DFT results

BaAu3Si in P21/m by N12 => density of states within about 0.4 eV of the Fermi energy 0.372 states/eV per atom